DFT results

We ran r2SCAN+rVV10 on an inhibitor layer of CF3C2H4SH (bound by CF3C2H4SH → C3H4SF3* + ½ H2) on bare Cu(111) (1.48 nm² cell) (remark: this method missed its lab check on layers' densities and losses) and found that its coverage-dependent reaction energy per added molecule (0 to 0.7 molecules per nm²) is -1.41 eV. We ran r2SCAN+rVV10 on an inhibitor layer of benzenethiol (bound by PhSH → C6H5S* + ½ H2) on bare Ru(0001) (1.57 nm² cell, 0.6 molecules per nm²) and found that its work function (WF) is 4.55 eV.